Simulation summary

* melt-quenched amorphous In-W-Ge-Si-O (cation ratio In:W:Ge:Si = 65:18:11:6): r²SCAN+rVV10 (remark: a learned potential made the glass) harmonic heat capacity (500 K) 0.428 J/(g K), harmonic heat capacity (600 K) 0.443 J/(g K)